First-principles data

| Crystal | Space group | Case | Functional | Average volume per atom [Å³/atom] |
|---|---|---|---|---|
| Au3Sb | I4/mmm, tetragonal | - | DFT (r2SCAN) | 19.4 |
| ScIn2Al | P4/mmm, tetragonal | - | HSE12s | 20.8 |
| Sc2SbSe | R-3m | - | WC | 22.0 |
| Rb2CuAuO4 | Amm2, orthorhombic | - | DFT (r2SCAN) | 20.7 |
| Cu2CdSnTe4 | I-42m, tetragonal | - | DFT (r2SCAN) | 30.2 |
| Ta3NbAu | Cm, monoclinic | - | DFT-PBEsol | 17.5 |
| BiInSe3 | R3m, rhombohedral | P = 3 GPa | rVV10 | 26.4 |
| YZrZn2 | Fm-3m | - | r2SCAN+D3(BJ)-ATM | 20.1 |